{"compound": "bare Ru(0001)", "system": "tricarbonyl(trimethylenemethane)ruthenium adsorbed on a full inhibitor layer of FC6H4NH2 (bound by FC6H4NH2 → C6H5NF* + ½ H2; 2.5 per nm²), 1.57 nm² cell", "method": "transition-state theory on r²SCAN+rVV10", "remark": "not checked against measurements; with estimated vibrations", "Arrhenius activation energy of molecular desorption at 250 °C [eV]": 0.60, "log10 of the pre-exponential for desorption of the adsorbed molecule without reaction, in s⁻¹, at 250 °C": 17.6, "log10 k_des (k_des in s⁻¹) for desorption of the intact molecule at 150 °C": 10.4, "log10 k_des (k_des in s⁻¹) for desorption of the intact molecule at 250 °C": 11.8, "log10 k_des (k_des in s⁻¹) for desorption of the intact molecule at 350 °C": 12.7}
{"compound": "bare Cu(111)", "system": "reaction HfCp2Me2 → HfC11H13* + CH3* (HfCp2Me2 = bis(cyclopentadienyl)dimethylhafnium) at a full inhibitor layer of pyridine (bound by pyridine → C5H4N* + ½ H2; 4.7 per nm²), less one molecule per cell,, 1.48 nm² cell, gas at 10 Pa", "method": "transition-state theory on optB88-vdW//r²SCAN+rVV10", "remark": "not checked against measurements; a surface atom is drawn up, over an unknown barrier; from a constrained structure, not a true saddle; the final products' energy is unknown; with estimated vibrations", "base-10 logarithm of the per-site net rate in s⁻¹ at 150 °C, assuming no competing reactions": -37.4, "base-10 logarithm of the per-site net rate in s⁻¹ at 250 °C, assuming no competing reactions": -30.6, "base-10 logarithm of the per-site net rate in s⁻¹ at 350 °C, assuming no competing reactions": -26.0}